DFT results

At the RPBE level, a Nb substitutional on Si in CoSi [P2$_{1}$3] (remark: not checked against measurements) shows an E$_{f}$ − E$_{f}$,min for Nb sites, Co-rich limit bounded by zero native defect formation energy of 0.00 eV, an E$_{f}$ − E$_{f}$,min for Nb sites, Si-rich limit bounded by zero native defect formation energy of 0.57 eV and a ΔE$_{f}$ relative to the most stable Nb site (midpoint chemical potentials) of 0.00 eV.